Relaxed structures from a DFT study of an In vacancy near the interface of Al2O3 on In-terminated InP(001)

They can include metastable forms and reference structures, such as a clean host or a free molecule. Learned potentials proposed many of the starting structures, and made any amorphous part.

A periodic cell (Al116H4In111O196P96, charge +2, net moment 1 μB), relaxed in HSE06:
523
Lattice="11.8136 11.8136 0 -11.8136 11.8136 0 0.3338 0.4991 31.6408" pbc="T T T"
In -5.38 5.708 0.008
In -5.386 17.524 0.015
O -3.945 10.806 0.104
O 7.883 10.822 0.105
In -11.3 11.944 0.069
In 0.517 11.938 0.081
In -2.834 3.055 0.155
In 2.746 3.323 0.227
In -0.327 6.304 0.168
In -2.84 14.871 0.155
In 2.746 15.129 0.237
In -0.325 18.117 0.176
In -5.743 11.823 0.443
In 6.075 11.828 0.437
In -2.898 9.212 0.907
In 8.917 9.215 0.901
In -8.881 9.082 0.973
In 2.934 9.082 0.982
P 4.518 4.737 1.571
P 4.52 16.549 1.569
P -1.525 4.641 1.703
P -4.398 13.571 1.708
P 7.419 13.57 1.713
P -1.529 16.455 1.703
P 1.546 1.707 1.815
P 1.36 7.409 1.848
P -4.497 7.467 1.783
P 7.319 7.471 1.78
P 1.544 13.517 1.827
P 1.361 19.225 1.847
P -1.178 10.754 1.867
P 10.638 10.755 1.865
P -7.27 10.615 2.048
P 4.55 10.617 2.048
In -5.916 15.066 3.149
In 0.007 3.182 3.185
In 3.06 6.063 3.223
In -2.849 12.103 3.208
In 8.968 12.095 3.213
In 0.002 14.998 3.186
In 5.898 15.064 3.151
In 3.055 17.875 3.22
In -2.966 6.075 3.263
In 0.044 9.096 3.322
In -2.968 17.89 3.262
In 0.04 20.908 3.321
In -5.843 8.969 3.37
In 5.976 8.969 3.372
In -8.845 12.129 3.38
In 2.974 12.128 3.385
P -4.435 4.622 4.749
P 1.545 4.605 4.692
P -1.453 7.566 4.726
P 7.501 10.542 4.702
P -4.32 10.553 4.69
P -7.283 13.574 4.747
P -4.434 16.435 4.747
P 1.533 16.424 4.693
P -1.457 19.378 4.729
P -1.443 1.755 4.754
P -7.399 7.568 4.79
P 4.426 7.564 4.795
P -10.268 10.549 4.798
P 1.55 10.547 4.801
P -1.448 13.572 4.754
P 4.529 13.577 4.755
In 0.025 0.232 6.201
In -2.934 3.179 6.226
In 3.003 3.172 6.221
In -5.88 6.106 6.228
In 0.074 6.106 6.165
In 5.943 6.101 6.238
In -2.894 9.073 6.2
In 8.918 9.055 6.223
In -5.823 12.022 6.168
In 5.991 12.015 6.168
In 0.026 12.05 6.195
In -2.937 14.995 6.229
In 2.987 14.988 6.22
In 0.058 17.916 6.176
In -8.822 9.08 6.269
In 3.005 9.081 6.27
P 1.527 1.687 7.696
P -1.416 4.65 7.671
P 4.473 4.629 7.722
P -4.393 7.609 7.679
P 1.52 7.58 7.698
P 7.431 7.579 7.715
P -7.312 10.569 7.689
P -1.43 10.552 7.684
P 4.513 10.562 7.696
P 10.381 10.551 7.695
P -4.385 13.489 7.706
P 1.513 13.505 7.697
P 7.426 13.489 7.698
P -1.432 16.461 7.692
P 4.454 16.459 7.712
P 1.5 19.399 7.703
In -2.893 6.133 9.122
In 0.044 9.072 9.145
In 3.007 12.029 9.149
In 5.936 14.968 9.149
In 0.045 3.168 9.154
In 3.004 6.116 9.168
In -5.866 9.075 9.158
In 5.96 9.068 9.177
In -8.808 12.024 9.16
In -2.902 12.014 9.163
In 8.901 12.016 9.167
In -5.856 14.966 9.178
In 0.023 14.972 9.17
In -2.909 17.902 9.191
In 2.977 17.929 9.169
In 0.021 20.874 9.166
P 1.512 4.659 10.646
P -1.414 7.576 10.626
P -4.388 10.54 10.65
P 1.516 10.553 10.622
P 4.46 13.516 10.648
P 10.375 13.508 10.638
P 7.44 16.462 10.596
P 4.474 19.4 10.648
P 1.493 22.376 10.641
P 4.5 7.56 10.661
P 7.432 10.542 10.662
P -7.333 13.492 10.667
P -1.435 13.475 10.672
P -4.365 16.395 10.705
P 1.489 16.469 10.651
P -1.441 19.394 10.669
In 2.989 3.179 12.083
In 0.054 6.13 12.141
In 2.976 9.048 12.055
In 8.889 9.047 12.128
In -2.884 9.056 12.065
In 0.057 12.009 12.139
In 11.811 12.019 12.127
In -5.816 12.05 12.119
In 5.976 12.068 12.1
In 2.966 14.994 12.097
In 8.915 15.018 12.086
In 5.963 17.893 12.083
In 2.93 20.845 12.06
In 5.99 6.101 12.152
In -2.917 14.879 12.2
In 0.015 17.911 12.151
P 4.461 10.533 13.475
P -7.38 10.557 13.517
P 1.446 1.779 13.56
P 4.486 4.596 13.616
P -1.442 4.663 13.614
P -4.282 7.511 13.582
P 1.528 7.622 13.617
P -1.415 10.468 13.568
P 10.327 10.535 13.619
P 1.483 13.562 13.607
P 7.448 13.58 13.571
P 4.465 16.452 13.583
P 1.482 19.424 13.633
P -1.452 16.407 13.65
P -4.329 19.358 13.672
P -4.329 13.345 13.772
In -6.057 8.82 14.714
In -8.973 11.987 14.888
In 3.033 12.04 14.915
In 3 6.112 15.032
In 5.99 9.17 14.958
In 2.934 17.867 15.034
In -0.022 3.202 15.14
In -0.049 8.974 15.131
In 8.893 12.098 15.057
In -5.824 14.961 15.073
In 5.935 14.992 15.075
In -0.097 20.807 15.113
In -2.825 6.08 15.216
In -2.915 11.658 15.242
In -0.033 14.945 15.174
In -2.834 17.876 15.188
P 4.596 7.584 16.423
P 1.386 10.74 16.368
P 4.639 13.277 16.45
P -7.497 13.441 16.404
P 1.314 22.528 16.413
P 7.265 10.767 16.468
P 4.539 19.35 16.483
P 1.406 4.826 16.556
P -1.482 13.322 16.634
P 10.371 13.486 16.638
P 7.419 16.417 16.638
P 1.517 16.457 16.602
P -4.404 16.383 16.703
P -1.469 7.592 16.788
P -1.328 19.244 16.771
In -3.204 9.516 17.288
In 2.941 9.107 17.431
In 2.949 20.969 17.45
In 8.805 9.121 17.538
In 2.853 3.196 17.725
In 3.035 14.718 17.666
In -3.406 14.37 17.912
In -5.414 6.515 17.951
In 6.269 6.482 17.989
P -6.557 12.409 18.128
In 0.265 0.495 18.181
In 0.321 12.242 18.193
O -5.135 12.905 18.188
In 8.808 14.815 18.167
O 1.477 7.946 18.365
O -4.623 8.357 18.379
O 1.494 19.792 18.373
In 0.269 6.273 18.461
In 6.034 12.17 18.465
In 0.555 17.978 18.483
O 7.279 8.129 18.604
O 1.498 2.041 18.821
O 1.464 13.857 18.791
O 7.756 13.228 19.142
O 4.408 15.149 19.145
O -7.423 15.169 19.123
H -2.212 4.075 19.265
O 2.687 10.141 19.29
O -9.17 10.197 19.301
O 8.613 10.244 19.346
O -3.241 10.354 19.273
O -7.397 12.497 19.472
H -3.092 14.063 19.604
O 3.405 6.003 19.655
Al 1.314 9.016 19.735
O 4.293 12.51 19.743
O 3.307 17.809 19.675
O 5.628 10.281 19.806
Al 1.288 20.832 19.762
O 0.685 4.612 19.88
Al -4.716 9.347 19.877
Al 7.127 9.319 19.924
O 0.63 16.414 19.929
O 6.022 17.694 19.912
Al 4.613 4.848 20.007
O -0.388 9.371 19.982
O -6.299 10.057 20.042
Al 4.556 16.661 19.977
O -5.726 17.644 19.977
O -0.415 21.175 20
O -0.34 11.819 20.095
O 11.497 11.809 20.087
Al 1.089 2.938 20.275
Al -1.747 10.661 20.274
Al 10.073 10.665 20.328
Al 3.962 10.86 20.316
Al 1.081 14.74 20.259
Al -7.846 10.716 20.361
O -0.167 6.944 20.583
O -0.089 18.78 20.628
Al -7.334 14.137 20.703
Al 4.352 14.06 20.74
O -5.432 14.123 20.879
O -0.445 2.487 21.007
Al 7.923 13.239 20.959
O -0.444 14.306 21.044
Al 3.052 6.804 21.125
O 2.229 8.319 21.088
O 6.214 13.996 21.115
O 2.259 20.173 21.1
O 2.605 2.93 21.226
Al -3.809 13.343 21.16
O 2.566 14.757 21.225
Al 3.057 18.638 21.155
O -4.609 8.184 21.285
O 9.488 12.269 21.332
Al 0.387 5.505 21.364
O 7.12 8.251 21.385
O -2.333 12.292 21.355
Al 0.415 17.335 21.417
Al -5.638 6.726 21.509
Al -0.879 8.363 21.473
O -2.298 9.554 21.539
Al -0.884 20.159 21.498
Al 6.176 6.731 21.551
O -7.044 15.801 21.571
O 4.723 15.846 21.563
O -2.287 21.361 21.599
O 8.493 14.879 21.685
Al -0.473 12.622 21.809
Al 11.318 12.624 21.791
O -3.268 14.944 21.877
O 3.147 10.649 21.97
O -8.703 10.665 21.983
Al -1.605 3.274 22.135
O 2.06 5.643 22.092
O 4.503 6.892 22.124
O 7.266 11.96 22.134
O -7.483 12.883 22.097
Al -5.139 15.505 22.116
Al 6.648 15.487 22.118
O 2.08 17.474 22.14
O 4.52 18.726 22.125
O -4.548 11.999 22.152
Al -1.533 15.107 22.229
O 4.24 12.981 22.333
O -0.937 4.904 22.386
O -0.898 16.738 22.448
O -10.609 12.754 22.512
O 6.881 17.251 22.518
Al 2.999 4.088 22.591
O -1.963 7.412 22.619
Al -3.376 8.556 22.631
Al 2.128 9.254 22.613
O 1.208 12.722 22.552
Al 3.027 15.896 22.59
O -4.933 17.258 22.555
O -1.99 19.205 22.628
Al 2.107 21.072 22.649
Al 8.435 8.575 22.682
O 0.309 9.061 22.657
O 0.297 20.868 22.675
Al 5.913 12.879 22.812
Al -8.982 12.197 22.895
Al -5.931 12.748 22.897
Al -2.874 11.504 23.023
Al 8.913 11.52 23.009
Al 2.822 12.132 22.99
O -1 11.451 23.19
O 10.818 11.464 23.194
O -0.887 2.305 23.439
O -0.856 14.103 23.494
O -5.412 14.394 23.485
Al -1.62 6.043 23.645
O 6.456 14.48 23.561
O 1.554 3.732 23.747
Al -1.612 17.875 23.69
O 4.104 4.743 23.842
O 2.855 8.097 23.767
O -3.312 9.966 23.818
O 1.577 15.534 23.766
O 2.855 19.909 23.781
Al 0.956 2.057 23.922
O 8.508 9.983 23.857
O 4.117 16.556 23.863
Al 3.782 6.561 23.966
O -4.246 7.7 23.974
O 7.567 7.706 24.02
Al -0.07 10.214 23.97
Al 1.012 13.841 23.984
Al 3.787 18.369 23.975
Al -0.088 22.029 23.984
Al -4.644 6.013 24.223
O 1.756 10.32 24.218
O -3.033 12.918 24.156
O 8.78 12.926 24.151
O 1.729 22.116 24.246
Al -4.627 17.829 24.254
O -2.933 5.194 24.426
O -8.955 13.061 24.442
O 2.75 13.031 24.544
O -2.925 17.018 24.465
O -0.141 6.365 24.587
O -5.711 12.213 24.612
O 6.105 12.242 24.581
O -0.128 18.189 24.617
Al 7.276 13.549 24.793
Al -4.541 13.552 24.778
Al 1.126 5.11 24.867
O 5.276 6.824 24.863
Al 1.143 16.918 24.873
O 5.286 18.654 24.854
Al -1.574 13.456 25.137
Al 10.236 13.455 25.108
Al 2.37 8.962 25.237
Al -3.675 8.944 25.261
Al 8.141 8.961 25.293
Al 2.362 20.769 25.254
O 0.229 1.411 25.384
O 2.577 5.942 25.364
O -0.854 9.566 25.401
O 0.215 13.23 25.435
Al -6.839 16.392 25.382
Al 4.991 16.362 25.388
O -5.091 16.538 25.373
O 6.732 16.57 25.395
O 2.583 17.76 25.382
O -0.859 21.379 25.42
O -5.483 9.556 25.575
O 6.329 9.568 25.587
O -2.409 7.581 25.73
O -2.401 19.4 25.749
Al -3.351 4.136 25.89
Al -0.486 7.769 25.868
Al -3.351 15.945 25.912
Al -0.481 19.586 25.897
O -1.645 3.325 25.967
Al -8.14 13.21 26.033
O -1.655 15.136 26.001
Al -6.437 8.156 26.056
Al 5.381 8.162 26.055
Al -5.76 11.215 26.103
Al 6.049 11.246 26.06
Al 3.656 13.206 26.069
O -7.242 14.787 26.11
O 4.57 14.775 26.128
O -4.04 14.307 26.22
O 7.784 14.315 26.232
O 3.699 8.741 26.346
O 0.995 4.29 26.44
O 1.212 8.315 26.365
O 1.213 20.127 26.394
O 3.699 20.555 26.358
O -2.128 12.281 26.501
O 9.7 12.288 26.489
O 1.004 16.097 26.452
O -7.273 11.822 26.739
O 4.539 11.816 26.744
O -3.254 9.722 26.866
O 8.563 9.727 26.893
Al -1.577 10.519 26.884
Al 10.238 10.526 26.892
Al 0.718 0.979 26.983
O 4.461 5.33 27.003
Al 0.724 12.784 27.018
O 4.472 17.134 27.007
Al 2.58 5.088 27.135
Al 2.591 16.898 27.146
Al -0.441 3.601 27.241
O -0.752 6.549 27.194
Al -2.517 6.649 27.224
O -5.275 7.449 27.242
O 6.536 7.45 27.243
O 0.214 11.172 27.245
O -0.755 18.353 27.213
Al -2.518 18.462 27.24
O 0.218 22.996 27.241
O 2.364 13.248 27.315
O -9.45 13.254 27.261
Al -0.427 15.403 27.253
O -3.196 5.053 27.429
O -4.909 12.089 27.425
O 6.907 12.094 27.406
O -3.222 16.876 27.44
Al -3.426 13.112 27.601
Al 8.394 13.113 27.591
Al 2.572 8.09 27.74
Al 2.573 19.897 27.751
Al -7.038 15.463 27.878
Al 4.785 15.456 27.891
O -0.299 2.002 28.03
O 1.899 6.431 28.094
O -0.303 13.807 28.056
O 1.903 18.236 28.109
Al -4.173 8.863 28.234
O 3.034 3.79 28.341
Al 5.524 6.332 28.268
Al 7.647 8.869 28.256
Al 5.533 18.138 28.266
O -1.027 9.429 28.414
O 3.047 15.605 28.365
O -1.016 21.244 28.419
O 4.132 7.553 28.529
Al -6.459 12.185 28.544
Al 5.366 12.174 28.538
O 4.135 19.356 28.533
Al 0.247 6.144 28.554
O -2.992 7.48 28.645
O -5.744 9.681 28.599
O 6.081 9.681 28.63
O -6.963 13.897 28.614
O 4.862 13.89 28.626
O -5.698 16.447 28.637
O 6.136 16.441 28.636
Al 0.252 17.948 28.566
O -3.308 14.508 28.739
O 8.546 14.504 28.744
O -2.991 19.296 28.661
O -0.159 4.44 28.814
O 1.981 9.53 28.843
Al 0.386 10.364 28.775
O -0.154 16.244 28.827
O 1.983 21.345 28.847
Al 0.393 22.187 28.772
Al -8.784 13.742 28.911
Al 3.045 13.739 28.946
Al -3.974 16.081 28.915
Al 7.862 16.075 28.907
O 9.198 12.141 29.037
O -2.626 12.152 29.056
O 3.674 11.948 29.337
O -8.157 11.956 29.317
Al -1.161 13.033 29.433
Al 10.65 13.047 29.412
Al -6.655 8.556 29.554
Al 5.155 8.554 29.564
Al -1.826 8.403 29.668
O -3.357 9.554 29.732
Al -1.813 20.218 29.675
O -0.349 7.12 29.811
O 8.473 9.555 29.752
O -0.346 18.927 29.819
O -5.722 7.09 29.936
O 6.081 7.085 29.941
O -0.035 11.705 29.909
O -0.034 23.533 29.899
Al -8.804 10.511 29.956
Al 3.008 10.504 29.96
Al -3.797 11.212 29.986
Al 8.031 11.217 29.988
O -5.398 12.029 30.03
O 6.433 12.036 30.024
O 1.712 2.154 30.121
O 1.714 13.959 30.144
Al 0.551 3.499 30.173
Al 0.55 15.304 30.186
O -3.718 4.825 30.625
O -3.731 16.64 30.63
O -0.927 2.5 30.716
O -7.653 9.381 30.696
O 4.151 9.37 30.705
O -0.932 14.308 30.728
H -7.561 14.876 30.834
H 4.249 14.845 30.851
O 1.265 4.736 31.202
O 1.266 16.541 31.214
O -1.476 8.43 31.422
O -9.703 10.84 31.421
O 2.107 10.833 31.426
O -1.461 20.248 31.429
